Calculated properties

Ag3ZnAl6 [P-3m1]; r2SCAN (remark: without LO-TO splitting); highest Γ-point phonon frequency 357 1/cm
CoNi2Sn4(001) surface [C2/m], 10.0 Å thin film; r²SCAN+rVV10; density of electronic states g(E) within roughly 0.2 eV on either side of the Fermi level 0.513 states/eV per atom
Mg2Pb3S3Se2(11-20) surface [R-3m], 8.0 Å thin film; r2SCAN; electron affinity χ 3.14 eV
LiH2SeI [Pmma], Se-site As (As(Se)), substitution level 1/8; PBEsol; a 7.245 Å; cell length b 4.233 Å; c-axis lattice parameter 6.568 Å; mean dopant–neighbour distance over the 2 closest atoms 1.532 Å; per-atom volume change ΔV/V0 -0.191 %
CaYAu2Ga4 [Amm2], neutral Ga vacancy defect (Vac(Ga)) (site 1 of 2), 32-atom supercell; HSE06; density of electronic states g(E) within roughly 0.4 eV on either side of the Fermi level 0.272 states/eV per atom
As14Be2Te19 [P1], well-separated dopants; r²SCAN+D3(BJ)-ATM+SOC (remark: doubtful: it includes the strain energy of another functional's geometry); defect pairing energy (negative when pairing is favourable) -2.494 eV
YNi2Zn3 [P6/mmm], Hf substituting for Y, 1 in 6; LDA; density of electronic states g(E) within roughly 0.4 eV on either side of the Fermi level 0.601 states/eV per atom
Ba3SrRhAu [Pmm2]; PET-OMat-S (machine-learned potential); volume 39.4 Å3/atom
VHfTaC3(100) surface [I4mm], 6.3 Å thin film; r²SCAN+rVV10; γ_surf 3.58 J/m^2
La2Pt6PdB [R-3m], Pt-site Ni (Ni(Pt)), substitution level 1/24; r²SCAN+SOC; density of electronic states g(E) within roughly 0.4 eV on either side of the Fermi level 0.493 states/eV per atom
IrCo [Pnma]; PET-OMat-S (machine-learned potential); volume 12.7 Å3/atom
ScZn2Ga2(100) surface [I4/mmm], 7.8 Å thin film; WC (remark: doubtful); density of electronic states g(E) within roughly 0.2 eV on either side of the Fermi level 0.663 states/eV per atom
CuGe2P3 [Imm2], neutral O in an interstitial position (O(i)), 30-atom simulation cell, with respect to the elemental phases; HSE06 (remark: doubtful: it includes the strain energy of another functional's geometry); ΔEf -1.07 eV
TiVFeCo [F-43m]; SevenNet-0 (machine-learned potential); bulk modulus B 172 GPa
CeRu2P2 [I4/mmm]; r²SCAN+SOC; density of electronic states g(E) within roughly 0.2 eV on either side of the Fermi level 0.862 states/eV per atom
tetragonal Pb3O4, O-site As (As(O)) (site 1 of 2), substitution level 1/16; HSE06; computed largest eigenvalue gap in the neighborhood of the Fermi level 1.381 eV; computed E_gap (HOMO-LUMO) 1.381 eV; M_tot per cell 1 μB; max. atomic spin moment ms 0.518 μB; vs experiment: undoped Pb3O4 (red lead, P42/mbc): band gap 2.14 eV
AgSbSe [Pnma]; PBEsol; bulk modulus B 45 GPa
Bi3S4 [R-3m], 2D form, 1 monolayer; HSE06+D3(BJ) (remark: doubtful); workfunction 4.80 eV
CuSbSnS4 [Imma], Sb-site Hg (Hg(Sb)), substitution level 1/4; PBEsol; density of electronic states g(E) within roughly 0.4 eV on either side of the Fermi level 0.265 states/eV per atom
TiGe2 [P6_222]; r2SCAN; enthalpy of formation -0.39 eV atom⁻¹
Cr2MnZnF8 [C2/m]; PBEsol+DMFT (remark: not the ground state); largest long-lived d-shell local moment in the paramagnetic state 4.925 μB; max. d-shell μ_inst 4.932 μB
Zr3TiSeTe7 [P3m1], neutral Te vacancy defect (Vac(Te)) (site 4 of 7), 36-atom simulation cell, with respect to the elemental phases; PET-OMat-S (machine-learned potential) (remark: doubtful: it includes the strain energy of another functional's geometry); ΔEf 2.13 eV
EuPtSi [P2_13], neutral Pt vacancy defect (Vac(Pt)), 24-atom supercell; PBEsol; density of electronic states g(E) within roughly 0.4 eV on either side of the Fermi level 2.564 states/eV per atom; spin polarization near the Fermi level 87.30 %; M_tot per cell 55.38 μB; max. atomic spin moment ms 6.781 μB
SrPb2O2BrCl [P-1]; r²SCAN+rVV10; average electron effective mass 0.54 m₀